Crystal & System & Method & Remark & Quadrupole coupling eQVzz/h of ⁹¹Zr [MHz] \\
\hline
m-zirconium oxide & Ca–C defect pair (Ca_Zr–C_O), charge -1, spin 1/2, on the O site with 3 Zr at a mean 2.09 Å, about C1 symmetry, nucleus: Zr with 6 O at 2.05 to 2.31 Å and 1 C at 2.25 Å, 2.25 Å from the atom with the most spin & r2SCAN on HSE06 geometries & the sign means little, as η is near 1 & -26.2 \\